Calculated properties

| Formula | Space group | Theory | net spin moment [μ_B/atom] |
|---|---|---|---|
| Zr8O3N2 | R-3m, no. 166 | r2SCAN | 0.00 |